Computed values

Formula; Functional; Remark; Thermal conductivity (Allen-Feldman, 300 K) [W/(m K)]; Thermal diffusivity at 300 K [mm²/s]
glassy In0.37Hf0.25Ga0.2Zn0.18O1.54; r²SCAN+rVV10; "a learned potential made the glass; this method failed its lab check; its conductivities tend to be low"; 0.776; 0.306
glassy Al0.79Ba0.21O1.4; r²SCAN+rVV10; "a learned potential made the glass; this method failed its lab check; its conductivities tend to be low"; 0.872; 0.426
glassy silicon-boron-nitrogen-hydrogen (36 at.% Si, 21 at.% B, 16 at.% N and 27 at.% H, mass density 2.413 g cm⁻³); r²SCAN+rVV10; "a learned potential made the glass; this method failed its lab check; its conductivities tend to be low"; 0.751; 0.359
amorphous Hf58Sc23Si14Al5 oxynitride with 50% N; r²SCAN+rVV10; "a learned potential made the glass; this method failed its lab check; its conductivities tend to be low"; 0.764; 0.317
glassy ZrTiOx (Zr:Ti = 90:10); r²SCAN+rVV10; "a learned potential made the glass; this method failed its lab check; its conductivities tend to be low"; 1.08; 0.419
amorphous Hf56La27Si17 oxynitride with 34% N; r²SCAN+rVV10; "a learned potential made the glass; this method failed its lab check; its conductivities tend to be low"; 0.705; 0.313
glassy aluminum silicon oxynitride (Al0.65Si0.35O0.67N0.67); r²SCAN+rVV10; "a learned potential made the glass; this method failed its lab check; its conductivities tend to be low"; 1.39; 0.616
glassy Se0.95Sn0.05; r²SCAN+rVV10; "a learned potential made the glass; this method failed its lab check; its conductivities tend to be low"; 0.129; 0.102
glassy silicon magnesium oxynitride (Si0.54Mg0.46O0.802N0.492); r²SCAN+rVV10; "a learned potential made the glass; this method failed its lab check; its conductivities tend to be low"; 1.22; 0.535
glassy Te0.51As0.27Ge0.22; r²SCAN+rVV10; "a learned potential made the glass; this method failed its lab check; its conductivities tend to be low"; 0.139; 0.110
glassy silicon zirconium oxynitride (Si0.84Zr0.16O0.669N0.887); r²SCAN+rVV10; "a learned potential made the glass; this method failed its lab check; its conductivities tend to be low"; 1.00; 0.500
amorphous Al80Y20 oxide; r²SCAN+rVV10; "a learned potential made the glass; this method failed its lab check; its conductivities tend to be low"; 1.21; 0.508
glassy Se0.91In0.09; r²SCAN+rVV10; "a learned potential made the glass; this method failed its lab check; its conductivities tend to be low"; 0.136; 0.104
amorphous Al34Sn32In20Ga14 oxide; r²SCAN+rVV10; "a learned potential made the glass; this method failed its lab check; its conductivities tend to be low"; 0.818; 0.335
glassy Ge0.32Se0.28As0.2Te0.2; r²SCAN+rVV10; "a learned potential made the glass; this method failed its lab check; its conductivities tend to be low"; 0.151; 0.113
glassy In0.45Zn0.32Ge0.23O1.46; r²SCAN+rVV10; "a learned potential made the glass; this method failed its lab check; its conductivities tend to be low"; 0.708; 0.286